Sc3Mn7B2 (R-3m); r2SCAN; plasma frequency 1.12 eV; rms Fermi velocity 1.11 ×10⁵ m/s; resistivity times mean free path 48.0 ×10⁻¹⁶ Ω m²; lowest plasma frequency 1.01 eV; highest plasma frequency 1.17 eV; resistivity times mean free path along best axis 46.4 ×10⁻¹⁶ Ω m²
Zn2Ca (#191); r2SCAN; plasma frequency 6.44 eV; rms Fermi velocity 7.26 ×10⁵ m/s; resistivity times mean free path 9.35 ×10⁻¹⁶ Ω m²; lowest plasma frequency 6.29 eV; highest plasma frequency 6.52 eV; resistivity times mean free path along best axis 8.82 ×10⁻¹⁶ Ω m²
BiAu2Sr5 (#140); r2SCAN; plasma frequency 2.01 eV; rms Fermi velocity 3.53 ×10⁵ m/s; resistivity times mean free path 46.2 ×10⁻¹⁶ Ω m²; lowest plasma frequency 1.92 eV; highest plasma frequency 2.05 eV; resistivity times mean free path along best axis 44.9 ×10⁻¹⁶ Ω m²
CoMnTi2 (#225); r2SCAN; plasma frequency 3.14 eV; rms Fermi velocity 4.18 ×10⁵ m/s; resistivity times mean free path 22.7 ×10⁻¹⁶ Ω m²